Simulation summary

Within HSE06, AlCZr3 (Pm-3m, cubic) is found to have a lowest optical phonon frequency at Γ (imaginary shown as negative) of 166.8 cm-1.

Cd6S4SeTe (P3m1, trigonal) was studied in PBEsol, where its lowest optical phonon frequency at Γ (imaginary shown as negative) equals 20.08 cm-1, its average κL at 300 K equals 3.695 W/(m K), its lattice thermal conductivity perpendicular to the c axis at 300 K equals 4.173 W/(m K) and its average lattice thermal conductivity of the isotopically pure crystal at 300 K equals 3.773 W/(m K).

ZrPtSi2 (R-3m) was studied in PET-OMat-S (machine-learned potential), where its lowest optical phonon frequency at Γ (imaginary shown as negative) equals 109.0 cm-1.

Within BEEF-vdW, τ-AlMn is found to have a lowest optical phonon frequency at Γ (imaginary shown as negative) of 283.3 cm-1.